Calculations on BaV2Ga2O7 in P1 with PBE+U yield a formation energy of -2.37 eV/atom.

With PET-OMAD-S (machine-learned potential), we obtain for ZrSi7C8 in P3m1 a formation energy of -0.16 eV/atom.

With MACE-MPA-0+D3(BJ) (machine-learned potential), we obtain for Ga5AlN6 in R3 a formation energy of -0.79 eV/atom.

Calculations on Co3N4 in Fd-3m with PBEsol (remark: doubtful) yield a formation energy of 0.21 eV/atom.

Calculations on ZrC in P-6m2 with RPBE yield a formation energy of -0.22 eV/atom. Experimentally, ZrC (cubic, Fm-3m) has a formation enthalpy of -197 kJ/mol.

Calculations on Co3Ni4Sn4 in P3m1 with revTPSS (remark: doubtful: it includes the strain energy of another functional's geometry) yield a formation energy of -0.13 eV/atom.

Calculations on Ti4Al2CO in P-3m1 with PBEsol yield a formation energy of -1.16 eV/atom.

With PET-MAD-S 1.6 (machine-learned potential), we obtain for HfSnS2Se2 in Pm (remark: doubtful: it includes the strain energy of another functional's geometry) a formation energy of -1.03 eV/atom.

With PBEsol, we obtain for Ag3Au3Sn2 in Pm a formation energy of -0.09 eV/atom.

With MACE-MPA-0 (machine-learned potential), we obtain for La4P2Te3 in P-6m2 a formation energy of -1.00 eV/atom.

Calculations on Ca2Mn3Ge2 in Pmma with PBE yield a formation energy of -0.19 eV/atom.

Calculations on Hf2TiNb2N5 in I4mm with PET-OMAD-S (machine-learned potential) yield a formation energy of -1.64 eV/atom.

With PBEsol, we obtain for Pt2GaAl2 in P3m1 a formation energy of -0.87 eV/atom.

Calculations on ordered NaTa0.5Nb0.5O3 in Pm with PBEsol yield a formation energy of -2.65 eV/atom.

Calculations on AuPd2Ge in Fm-3m with PET-OMat-S (machine-learned potential) yield a formation energy of -0.23 eV/atom.

With PET-OMAD-S (machine-learned potential), we obtain for GeSe in F-43m (remark: doubtful: it includes the strain energy of another functional's geometry) a formation energy of 0.08 eV/atom. When GeSe (Pnma) is measured, the formation enthalpy is -50.3 kJ/mol, or -0.26066 eV/atom (298.15 K).

With MACE-MPA-0 (machine-learned potential), we obtain for TiSiC2 in P6_3mc a formation energy of -0.12 eV/atom.

With SevenNet-l3i5 (machine-learned potential), we obtain for HfGeSiO6 in P2 a formation energy of -2.56 eV/atom.

Calculations on Pb2ZnSe3 in I4/mmm with optB88-vdW yield a formation energy of -0.54 eV/atom.

Calculations on L12 AuAg3 in Pm-3m with rSCAN yield a formation energy of -0.06 eV/atom.

Calculations on GeC in Cm with PBE yield a formation energy of 0.71 eV/atom.

With MACE-MPA-0 (machine-learned potential), we obtain for MnCuHg2 in P4/mmm a formation energy of 0.24 eV/atom.

With PBE, we obtain for SrSnS3 in R3m (remark: doubtful: it includes the strain energy of another functional's geometry) a formation energy of -0.70 eV/atom.

Calculations on Ca2BiVO6 in I4/m with PBE yield a formation energy of -2.23 eV/atom.

Calculations on AlInO3 in R3c with PBE+D3 (remark: doubtful: it includes the strain energy of another functional's geometry) yield a formation energy of -2.27 eV/atom.

Calculations on Au3Bi2PS6 in P-3m1 with PBE+D3(BJ) (remark: doubtful: it includes the strain energy of another functional's geometry) yield a formation energy of -0.07 eV/atom.

Calculations on Ta2O5 in Cmmm (Cmmm starting structure) with r2SCAN (remark: doubtful: it includes the strain energy of another functional's geometry) yield a formation energy of -3.07 eV/atom. In experiments on Ta2O5 (β), the formation enthalpy is -489 kcal/mol (powder, 298.15 K, combustion bomb calorimetry).

With PBE, we obtain for BaMgSeTe in R3m a formation energy of -1.38 eV/atom.

With PBEsol, we obtain for Sr2Hg4CdSn in R-3m a formation energy of -0.45 eV/atom.

With PBEsol, we obtain for Y2Au2MgSn in P3m1 (remark: doubtful: it includes the strain energy of another functional's geometry) a formation energy of -0.70 eV/atom.

With LDA, we obtain for ZrMoSi2 in R-3m a formation energy of -0.30 eV/atom.

With PBE, we obtain for HgCd2SeTe2 in I-4m2 a formation energy of -0.40 eV/atom.